HfSi3O8 in C2/m, neutral O vacancy (site 3 of 3), 24-atom cell
functional: GGA-PBEsol
mean outward shift of the defect site's first shell of neighbours: -0.204 Å
largest shift of a host atom: 0.581 Å